Calculated properties

## Ca3Au6Ga5 in Immm
r2SCAN meta-GGA results
calculated bandgap energy: 0.00 eV